Calculated properties

| crystal | method | Ta-C distance to the leaving ligand in the reactant [Å] | total Wiberg-Mayer bond order to the leaving ligand | relaxed force constant of the bond that breaks [N/m] | Bader charge on the leaving ligand in the reactant [e] | electronic dissociation energy to unrelaxed fragments [kJ/mol] |
|---|---|---|---|---|---|---|
| gas-phase reaction TaCl5(CO) → TaCl5 + CO | PBE0-D3(BJ) | 2.359 | 0.38 | 76 | 0.02 | 68 |
| gas-phase reaction Ta(vinyl)F4 → TaF4 + vinyl | PBE0-D3(BJ) | 2.114 | 0.92 | 255 | -0.36 | 387 |
| the gas-phase reaction Ta(NEt)Et3 → Ta(NEt)Et2 + Et | PBE0-D3(BJ) | 2.158 | 0.85 | 208 | -0.50 | 364 |